Within DFT (r2SCAN), Ba3Ga2Al3 in P6_3/mmc (remark: metallic, and in good metals electrons carry most of the heat) is found to have an electronic thermal conductivity κe at 300 K estimated using the Wiedemann-Franz law of 7.7 W m-1 K-1, a Pugh ratio (K/G) of 1.65, a longitudinal acoustic velocity of 3.87 km s⁻¹, a transverse speed of sound of 2.24 km s⁻¹, an average sound velocity of 2.48 km s⁻¹, a Debye temperature (ΘD) of 243 K and a minimum phonon thermal conductivity of 0.50 W m-1 K-1. Ti3TaN in Pm-3m was studied in DFT (r2SCAN) (remark: metallic, and in good metals electrons carry most of the heat), where its carrier thermal conductivity LσT at 300 K calculated with PBEsol equals 42 W m-1 K-1, its Pugh ratio (K/G) equals 1.95, its longitudinal acoustic velocity equals 6.37 km s⁻¹, its transverse speed of sound equals 3.52 km s⁻¹, its average sound velocity equals 3.92 km s⁻¹, its Debye temperature (ΘD) equals 479 K and its minimum phonon thermal conductivity equals 1.3 W m-1 K-1. La2PtSe in R-3m was studied in r²SCAN+rVV10 (remark: metallic, and in good metals electrons carry most of the heat), where its electronic part of the thermal conductivity (WF law, r2SCAN, 300 K) equals 12 W m-1 K-1, its Pugh ratio (K/G) equals 2.76, its longitudinal acoustic velocity equals 3.62 km s⁻¹, its transverse speed of sound equals 1.79 km s⁻¹, its average sound velocity equals 2.01 km s⁻¹, its Debye temperature (ΘD) equals 196 K and its minimum phonon thermal conductivity equals 0.43 W m-1 K-1. Ir2P in Fm-3m was studied in DFT (r2SCAN) (remark: metallic, and in good metals electrons carry most of the heat), where its electronic thermal conductivity κe at 300 K estimated using the Wiedemann-Franz law equals 190 W m-1 K-1, its Pugh ratio (K/G) equals 2.94, its longitudinal acoustic velocity equals 5.22 km s⁻¹, its transverse speed of sound equals 2.53 km s⁻¹, its average sound velocity equals 2.84 km s⁻¹, its Debye temperature (ΘD) equals 349 K and its minimum phonon thermal conductivity equals 0.97 W m-1 K-1. Within DFT (r2SCAN), L10 PtZn (remark: metallic, and in good metals electrons carry most of the heat) is found to have an electronic thermal conductivity κe at 300 K estimated using the Wiedemann-Franz law of 230 W m-1 K-1, a Pugh ratio (K/G) of 2.76, a longitudinal acoustic velocity of 4.39 km s⁻¹, a transverse speed of sound of 2.17 km s⁻¹, an average sound velocity of 2.43 km s⁻¹, a Debye temperature (ΘD) of 300 K and a minimum phonon thermal conductivity of 0.83 W m-1 K-1. SrYAu2Ga2 in P-3m1 was studied in DFT (r2SCAN) (remark: metallic, and in good metals electrons carry most of the heat), where its electronic thermal conductivity κe at 300 K estimated using the Wiedemann-Franz law equals 25 W m-1 K-1, its Pugh ratio (K/G) equals 1.89, its longitudinal acoustic velocity equals 3.69 km s⁻¹, its transverse speed of sound equals 2.06 km s⁻¹, its average sound velocity equals 2.29 km s⁻¹, its Debye temperature (ΘD) equals 240 K and its minimum phonon thermal conductivity equals 0.54 W m-1 K-1. Within DFT (r2SCAN), LaPdGe2 in Cmcm (remark: metallic, and in good metals electrons carry most of the heat) is found to have an electronic thermal conductivity κe at 300 K estimated using the Wiedemann-Franz law of 25 W m-1 K-1, a Pugh ratio (K/G) of 2.30, a longitudinal acoustic velocity of 4.47 km s⁻¹, a transverse speed of sound of 2.35 km s⁻¹, an average sound velocity of 2.62 km s⁻¹, a Debye temperature (ΘD) of 282 K and a minimum phonon thermal conductivity of 0.67 W m-1 K-1. Within DFT (r2SCAN), SrNiIrZn in R3m (remark: metallic, and in good metals electrons carry most of the heat) is found to have an electronic thermal conductivity κe at 300 K estimated using the Wiedemann-Franz law of 35 W m-1 K-1, a Pugh ratio (K/G) of 2.61, a longitudinal acoustic velocity of 3.90 km s⁻¹, a transverse speed of sound of 1.97 km s⁻¹, an average sound velocity of 2.21 km s⁻¹, a Debye temperature (ΘD) of 241 K and a minimum phonon thermal conductivity of 0.59 W m-1 K-1. Within DFT (r2SCAN), Ba3Bi4O12 in Im-3m (remark: metallic, and in good metals electrons carry most of the heat) is found to have an electronic thermal conductivity κe at 300 K estimated using the Wiedemann-Franz law of 15 W m-1 K-1, a Pugh ratio (K/G) of 1.65, a longitudinal acoustic velocity of 5.37 km s⁻¹, a transverse speed of sound of 3.11 km s⁻¹, an average sound velocity of 3.45 km s⁻¹, a Debye temperature (ΘD) of 404 K and a minimum phonon thermal conductivity of 1.0 W m-1 K-1. NiCu in I41/amd was studied in DFT (r2SCAN) (remark: metallic, and in good metals electrons carry most of the heat), where its electronic thermal conductivity κe at 300 K estimated using the Wiedemann-Franz law equals 110 W m-1 K-1, its Pugh ratio (K/G) equals 2.56, its longitudinal acoustic velocity equals 5.55 km s⁻¹, its transverse speed of sound equals 2.82 km s⁻¹, its average sound velocity equals 3.16 km s⁻¹, its Debye temperature (ΘD) equals 423 K and its minimum phonon thermal conductivity equals 1.3 W m-1 K-1. Sc2MgRh3 in P4/mmm was studied in DFT (r2SCAN) (remark: metallic, and in good metals electrons carry most of the heat), where its electronic thermal conductivity κe at 300 K estimated using the Wiedemann-Franz law equals 150 W m-1 K-1, its Pugh ratio (K/G) equals 2.11, its longitudinal acoustic velocity equals 5.59 km s⁻¹, its transverse speed of sound equals 3.01 km s⁻¹, its average sound velocity equals 3.36 km s⁻¹, its Debye temperature (ΘD) equals 398 K and its minimum phonon thermal conductivity equals 1.0 W m-1 K-1. Within DFT (r2SCAN), Sr3Ca2Al9 in R-3m (remark: metallic, and in good metals electrons carry most of the heat) is found to have an electronic thermal conductivity κe at 300 K estimated using the Wiedemann-Franz law of 21 W m-1 K-1, a Pugh ratio (K/G) of 1.33, a longitudinal acoustic velocity of 5.82 km s⁻¹, a transverse speed of sound of 3.57 km s⁻¹, an average sound velocity of 3.94 km s⁻¹, a Debye temperature (ΘD) of 406 K and a minimum phonon thermal conductivity of 0.86 W m-1 K-1. Within DFT (r2SCAN), W2CoIr in P4/mmm (remark: metallic, and in good metals electrons carry most of the heat) is found to have an electronic thermal conductivity κe at 300 K estimated using the Wiedemann-Franz law of 69 W m-1 K-1, a Pugh ratio (K/G) of 1.84, a longitudinal acoustic velocity of 5.29 km s⁻¹, a transverse speed of sound of 2.97 km s⁻¹, an average sound velocity of 3.31 km s⁻¹, a Debye temperature (ΘD) of 408 K and a minimum phonon thermal conductivity of 1.1 W m-1 K-1. ScPt2Zn3 in P6/mmm was studied in DFT (r2SCAN) (remark: metallic, and in good metals electrons carry most of the heat), where its carrier thermal conductivity LσT at 300 K calculated with PBEsol equals 50 W m-1 K-1, its Pugh ratio (K/G) equals 2.74, its longitudinal acoustic velocity equals 4.48 km s⁻¹, its transverse speed of sound equals 2.22 km s⁻¹, its average sound velocity equals 2.49 km s⁻¹, its Debye temperature (ΘD) equals 294 K and its minimum phonon thermal conductivity equals 0.78 W m-1 K-1. Zr3TaC4 in Cmmm was studied in DFT (r2SCAN) (remark: metallic, and in good metals electrons carry most of the heat), where its electronic thermal conductivity κe at 300 K estimated using the Wiedemann-Franz law equals 44 W m-1 K-1, its Pugh ratio (K/G) equals 1.31, its longitudinal acoustic velocity equals 7.89 km s⁻¹, its transverse speed of sound equals 4.86 km s⁻¹, its average sound velocity equals 5.36 km s⁻¹, its Debye temperature (ΘD) equals 688 K and its minimum phonon thermal conductivity equals 1.8 W m-1 K-1. Within DFT (r2SCAN), TaNb4Mo3 in P4/mmm (remark: metallic, and in good metals electrons carry most of the heat) is found to have an electronic thermal conductivity κe at 300 K estimated using the Wiedemann-Franz law of 76 W m-1 K-1, a Pugh ratio (K/G) of 3.34, a longitudinal acoustic velocity of 5.39 km s⁻¹, a transverse speed of sound of 2.50 km s⁻¹, an average sound velocity of 2.81 km s⁻¹, a Debye temperature (ΘD) of 325 K and a minimum phonon thermal conductivity of 0.87 W m-1 K-1. Mo6AlGe in Pm-3 was studied in DFT (r2SCAN) (remark: metallic, and in good metals electrons carry most of the heat), where its electronic thermal conductivity κe at 300 K estimated using the Wiedemann-Franz law equals 38 W m-1 K-1, its Pugh ratio (K/G) equals 1.84, its longitudinal acoustic velocity equals 6.73 km s⁻¹, its transverse speed of sound equals 3.78 km s⁻¹, its average sound velocity equals 4.20 km s⁻¹, its Debye temperature (ΘD) equals 507 K and its minimum phonon thermal conductivity equals 1.3 W m-1 K-1. Y3Ru2Ge3 in Cmcm was studied in DFT (r2SCAN) (remark: metallic, and in good metals electrons carry most of the heat), where its electronic thermal conductivity κe at 300 K estimated using the Wiedemann-Franz law equals 9.4 W m-1 K-1, its Pugh ratio (K/G) equals 1.75, its longitudinal acoustic velocity equals 5.18 km s⁻¹, its transverse speed of sound equals 2.95 km s⁻¹, its average sound velocity equals 3.28 km s⁻¹, its Debye temperature (ΘD) equals 359 K and its minimum phonon thermal conductivity equals 0.83 W m-1 K-1. SrPdCu4 in P-6m2 was studied in DFT (r2SCAN) (remark: metallic, and in good metals electrons carry most of the heat), where its electronic thermal conductivity κe at 300 K estimated using the Wiedemann-Franz law equals 86 W m-1 K-1, its Pugh ratio (K/G) equals 2.53, its longitudinal acoustic velocity equals 4.47 km s⁻¹, its transverse speed of sound equals 2.27 km s⁻¹, its average sound velocity equals 2.55 km s⁻¹, its Debye temperature (ΘD) equals 300 K and its minimum phonon thermal conductivity equals 0.78 W m-1 K-1. LaAg5 in F-43m was studied in DFT (r2SCAN) (remark: metallic, and in good metals electrons carry most of the heat), where its electronic thermal conductivity κe at 300 K estimated using the Wiedemann-Franz law equals 19 W m-1 K-1, its Pugh ratio (K/G) equals 3.74, its longitudinal acoustic velocity equals 3.57 km s⁻¹, its transverse speed of sound equals 1.58 km s⁻¹, its average sound velocity equals 1.79 km s⁻¹, its Debye temperature (ΘD) equals 194 K and its minimum phonon thermal conductivity equals 0.50 W m-1 K-1. Measurements on Cu3AsSe4 (I-42m) find a longitudinal speed of sound of 3.5 km/s (298 K, ultrasound) and a transverse speed of sound of 2.1 km/s (298 K, ultrasound). Measurements on Cu3AsSe4 (sphalerite, F-43m) find a Debye temperature of 169 K. Cu3AsSe4 in P-43m was studied in DFT (r2SCAN) (remark: metallic, and in good metals electrons carry most of the heat), where its electronic thermal conductivity κe at 300 K estimated using the Wiedemann-Franz law equals 16 W m-1 K-1, its Pugh ratio (K/G) equals 3.18, its longitudinal acoustic velocity equals 4.16 km s⁻¹, its transverse speed of sound equals 1.96 km s⁻¹, its average sound velocity equals 2.20 km s⁻¹, its Debye temperature (ΘD) equals 236 K and its minimum phonon thermal conductivity equals 0.58 W m-1 K-1. Within DFT (r2SCAN), Pd4CuIn3 in P4/mmm (remark: metallic, and in good metals electrons carry most of the heat) is found to have an electronic thermal conductivity κe at 300 K estimated using the Wiedemann-Franz law of 85 W m-1 K-1, a Pugh ratio (K/G) of 4.29, a longitudinal acoustic velocity of 4.20 km s⁻¹, a transverse speed of sound of 1.77 km s⁻¹, an average sound velocity of 2.00 km s⁻¹, a Debye temperature (ΘD) of 235 K and a minimum phonon thermal conductivity of 0.67 W m-1 K-1. Within DFT (r2SCAN), NbIn2 in P4/mmm (remark: metallic, and in good metals electrons carry most of the heat) is found to have an electronic thermal conductivity κe at 300 K estimated using the Wiedemann-Franz law of 38 W m-1 K-1, a Pugh ratio (K/G) of 2.65, a longitudinal acoustic velocity of 4.27 km s⁻¹, a transverse speed of sound of 2.14 km s⁻¹, an average sound velocity of 2.40 km s⁻¹, a Debye temperature (ΘD) of 257 K and a minimum phonon thermal conductivity of 0.61 W m-1 K-1. La3Ga4Cl in I4/mcm was studied in DFT (r2SCAN) (remark: metallic, and in good metals electrons carry most of the heat), where its electronic thermal conductivity κe at 300 K estimated using the Wiedemann-Franz law equals 14 W m-1 K-1, its Pugh ratio (K/G) equals 1.34, its longitudinal acoustic velocity equals 4.64 km s⁻¹, its transverse speed of sound equals 2.84 km s⁻¹, its average sound velocity equals 3.13 km s⁻¹, its Debye temperature (ΘD) equals 324 K and its minimum phonon thermal conductivity equals 0.69 W m-1 K-1. CuCr2Se4 in Fd-3m was studied in DFT (r2SCAN) (remark: metallic, and in good metals electrons carry most of the heat), where its carrier thermal conductivity LσT at 300 K calculated with PBEsol equals 10 W m-1 K-1, its Pugh ratio (K/G) equals 2.58, its longitudinal acoustic velocity equals 4.60 km s⁻¹, its transverse speed of sound equals 2.33 km s⁻¹, its average sound velocity equals 2.61 km s⁻¹, its Debye temperature (ΘD) equals 286 K and its minimum phonon thermal conductivity equals 0.70 W m-1 K-1. Within DFT (r2SCAN), Nb5Cu4Si4 in I4/m (remark: metallic, and in good metals electrons carry most of the heat) is found to have an electronic thermal conductivity κe at 300 K estimated using the Wiedemann-Franz law of 21 W m-1 K-1, a Pugh ratio (K/G) of 1.79, a longitudinal acoustic velocity of 6.75 km s⁻¹, a transverse speed of sound of 3.82 km s⁻¹, an average sound velocity of 4.25 km s⁻¹, a Debye temperature (ΘD) of 521 K and a minimum phonon thermal conductivity of 1.4 W m-1 K-1. Within DFT (r2SCAN), WB4 in P6_3/mmc (remark: metallic, and in good metals electrons carry most of the heat) is found to have an electronic thermal conductivity κe at 300 K estimated using the Wiedemann-Franz law of 56 W m-1 K-1, a Pugh ratio (K/G) of 1.33, a longitudinal acoustic velocity of 8.19 km s⁻¹, a transverse speed of sound of 5.02 km s⁻¹, an average sound velocity of 5.54 km s⁻¹, a Debye temperature (ΘD) of 816 K and a minimum phonon thermal conductivity of 2.5 W m-1 K-1. In the lab, Nb0.6Mo0.4 (alloy, bcc, Im-3m) shows a Debye temperature of 371.1 K (calorimetric). Nb3Mo2 in I4/mmm was studied in DFT (r2SCAN) (remark: metallic, and in good metals electrons carry most of the heat), where its electronic thermal conductivity κe at 300 K estimated using the Wiedemann-Franz law equals 110 W m-1 K-1, its Pugh ratio (K/G) equals 3.33, its longitudinal acoustic velocity equals 5.68 km s⁻¹, its transverse speed of sound equals 2.63 km s⁻¹, its average sound velocity equals 2.96 km s⁻¹, its Debye temperature (ΘD) equals 344 K and its minimum phonon thermal conductivity equals 0.92 W m-1 K-1. Within DFT (r2SCAN), HfTiCu2Ge4 in P4mm (remark: metallic, and in good metals electrons carry most of the heat) is found to have an electronic thermal conductivity κe at 300 K estimated using the Wiedemann-Franz law of 26 W m-1 K-1, a Pugh ratio (K/G) of 1.68, a longitudinal acoustic velocity of 5.17 km s⁻¹, a transverse speed of sound of 2.98 km s⁻¹, an average sound velocity of 3.31 km s⁻¹, a Debye temperature (ΘD) of 395 K and a minimum phonon thermal conductivity of 1.0 W m-1 K-1. Within DFT (r2SCAN), BaAgO2 in P4/mmm (remark: metallic, and in good metals electrons carry most of the heat) is found to have a carrier thermal conductivity LσT at 300 K calculated with PBEsol of 37 W m-1 K-1, a Pugh ratio (K/G) of 1.89, a longitudinal acoustic velocity of 4.87 km s⁻¹, a transverse speed of sound of 2.71 km s⁻¹, an average sound velocity of 3.02 km s⁻¹, a Debye temperature (ΘD) of 352 K and a minimum phonon thermal conductivity of 0.88 W m-1 K-1. Within r²SCAN+rVV10, BaSrPtSi in R3m (remark: metallic, and in good metals electrons carry most of the heat) is found to have an electronic part of the thermal conductivity (WF law, r2SCAN, 300 K) of 9.7 W m-1 K-1, a Pugh ratio (K/G) of 2.70, a longitudinal acoustic velocity of 2.44 km s⁻¹, a transverse speed of sound of 1.22 km s⁻¹, an average sound velocity of 1.36 km s⁻¹, a Debye temperature (ΘD) of 125 K and a minimum phonon thermal conductivity of 0.26 W m-1 K-1. Within DFT (r2SCAN), Cu7Si in Fm-3m (remark: metallic, and in good metals electrons carry most of the heat) is found to have an electronic thermal conductivity κe at 300 K estimated using the Wiedemann-Franz law of 120 W m-1 K-1, a Pugh ratio (K/G) of 3.04, a longitudinal acoustic velocity of 5.31 km s⁻¹, a transverse speed of sound of 2.54 km s⁻¹, an average sound velocity of 2.86 km s⁻¹, a Debye temperature (ΘD) of 377 K and a minimum phonon thermal conductivity of 1.1 W m-1 K-1.